DFT results

[optB88-vdW] Sb2Te3 (space group R-3m, no. 166), tetradymite structure, in shear on (0001) along [1-100], other stresses relaxed (remark: the same calculation in r2SCAN+rVV10 missed its lab check): ideal shear strength (first peak of the true stress) = 0.55 GPa
[RPBE] NiGe (space group Pnma), MnP-type structure, axes b < a < c, in shear on (010) along [001], other stresses relaxed (remark: the same calculation in r2SCAN missed its lab check): ideal shear strength (first peak of the true stress) = 4.57 GPa
[RPBE] ZrN (space group Fm-3m, no. 225), under a constant hydrostatic pressure of 8 GPa, in shear on (110) along [1-10], other stresses relaxed, stress and strain counted from the hydrostatic state (remark: not checked against measurements; in r2SCAN an instability sets in before the peak): ideal shear strength (first peak of the true stress) = 27.7 GPa, engineering shear strain at the peak stress = 21 %
[DFT-PBEsol] V2AlC (space group P6_3/mmc, no. 194), MAX-phase structure, in shear on (0001) along [1-100], other stresses relaxed (remark: the same calculation in r2SCAN missed its lab check): ideal shear strength (first peak of the true stress) = 13.9 GPa
[HSE06 on r2SCAN geometries] GaSb (space group F-43m), in shear on (111) along [1-10], other stresses relaxed (remark: the same calculation in r2SCAN missed its lab check; a rough estimate, from a coarse k-mesh): ideal shear strength (estimated at r2SCAN's peak strain) = 5.24 GPa
[DFT (r2SCAN)] CoAl (space group Pm-3m, no. 221), under a constant hydrostatic tension of 2 GPa, in shear on (110) along [001], other stresses relaxed, stress and strain counted from the hydrostatic state (remark: not checked against measurements; run without spin, though a magnetic state lies lower at the highest stress): ideal shear strength (first peak of the true stress) = 25.3 GPa, engineering shear strain at the peak stress = 28 %
[HSE06 on r2SCAN geometries] ZnSe (space group F-43m, no. 216), in shear on (111) along [1-10], other stresses relaxed (remark: the same calculation in r2SCAN missed its lab check): ideal shear strength (estimated at r2SCAN's peak strain) = 5.16 GPa
[RPBE] CuBe (space group Pm-3m, no. 221), in shear on (112) along [-1-11], other stresses relaxed (remark: the same calculation in r2SCAN missed its lab check; the structure may change to another form before the highest stress): ideal shear strength (first peak of the true stress) = 4.20 GPa
[DFT (r2SCAN)] WC (space group P-6m2, no. 187), WC-type structure, under a constant hydrostatic pressure of 4 GPa, in shear on (0001) along [1-100], other stresses relaxed, stress and strain counted from the hydrostatic state (remark: not checked against measurements): ideal shear strength (first peak of the true stress) = 37.9 GPa, engineering shear strain at the peak stress = 15.7 %
[DFT-PBEsol] AlN (space group P6_3mc, no. 186), ordered O-for-N substitution (1 per 8 N sites), wurtzite structure, neutral Al8N7O cell of symmetry Cm, in shear on (10-10) along [-12-10], other stresses relaxed (remark: not checked against measurements; may be of another magnetic state; the cell distorts with no load, and only one orientation of that was followed; earlier instabilities weren't tested): ideal shear strength (first peak of the true stress) = 15.0 GPa, engineering shear strain at the peak stress = 22.5 %, change in the ideal shear strength from the pure host's = -11.0 %
[DFT-PBEsol] InP (space group F-43m, no. 216), ordered N-for-P substitution (1 per 8 P sites), neutral In8P7N cell of symmetry F-43m, in shear on (111) along [11-2], other stresses relaxed (remark: not checked against measurements; earlier instabilities weren't tested): ideal shear strength (first peak of the true stress) = 3.51 GPa, engineering shear strain at the peak stress = 28 %, change in the ideal shear strength from the pure host's = -11.6 %
[DFT-PBEsol] Ge (space group Fd-3m), ordered alloy with P on 1 of 16 Ge sites, neutral Ge15P cell of symmetry F-43m, in shear on (111) along [11-2], other stresses relaxed (remark: not checked against measurements; earlier instabilities weren't tested): ideal shear strength (first peak of the true stress) = 3.93 GPa, engineering shear strain at the peak stress = 25.8 %, change in the ideal shear strength from the pure host's = -17.0 %
[DFT (r2SCAN)] CuAl2 (space group I4/mcm, no. 140), C16 structure, in shear on (110) along [001], other stresses relaxed (remark: this method missed its lab check; the structure may change to another form before the highest stress; in r2SCAN an instability sets in before the peak): ideal shear strength (first peak of the true stress) = 9.05 GPa, ratio of the ideal strength to the shear modulus = 0.234
[RPBE] GaAs (space group F-43m, no. 216), ordered Al-for-Ga substitution (1 per 8 Ga sites), neutral Ga7AlAs8 cell of symmetry F-43m, in shear on (111) along [11-2], other stresses relaxed (remark: not checked against measurements; another distortion may set in much earlier; earlier instabilities weren't tested): ideal shear strength (first peak of the true stress) = 5.31 GPa, engineering shear strain at the peak stress = 31.5 %, change in the ideal shear strength from the pure host's = 0.2 %
[DFT-PBEsol] Si (space group Fd-3m, no. 227), ordered Ti-for-Si substitution (1 per 16 Si sites), neutral Si15Ti cell of symmetry F-43m, in shear on (111) along [11-2], other stresses relaxed (remark: not checked against measurements; the structure may change to another form before the highest stress; the unstrained cell is only metastable, so the peak may mark the guest's rearrangement and not the crystal's failure; earlier instabilities weren't tested; the guest probably rearranges at a first, lower peak): ideal shear strength (a later, higher peak of the true stress) = 4.32 GPa
[DFT-PBEsol] Co (space group P6_3/mmc, no. 194), under a constant hydrostatic pressure of 4 GPa, in shear on (0001) along [1-100], other stresses relaxed, stress and strain counted from the hydrostatic state (remark: not checked against measurements): ideal shear strength (first peak of the true stress) = 8.37 GPa, engineering shear strain at the peak stress = 9.5 %
[DFT-PBEsol] Ti5Si3 (space group P6_3/mcm, no. 193), Mn5Si3-type structure, in shear on (01-10) along [2-1-10], other stresses relaxed (remark: the same calculation in r2SCAN missed its lab check): ideal shear strength (first peak of the true stress) = 21.6 GPa
[RPBE] ZrSi2 (space group Cmcm, no. 63), C49 structure, axes c < a < b, in shear on (010) along [100], other stresses relaxed (remark: the same calculation in r2SCAN missed its lab check): ideal shear strength (first peak of the true stress) = 13.7 GPa
[DFT-PBEsol] CdSe (space group F-43m, no. 216), in shear on (111) along [11-2], other stresses relaxed (remark: the same calculation in r2SCAN missed its lab check; another distortion may set in much earlier): ideal shear strength (first peak of the true stress) = 1.96 GPa
[DFT (r2SCAN)] TaAl3 (space group I4/mmm, no. 139), D022 structure, under a constant hydrostatic tension of 2 GPa, in shear on (001) along [010], other stresses relaxed, stress and strain counted from the hydrostatic state (remark: not checked against measurements; in r2SCAN an instability sets in before the peak): ideal shear strength (first peak of the true stress) = 18.6 GPa, engineering shear strain at the peak stress = 29.7 %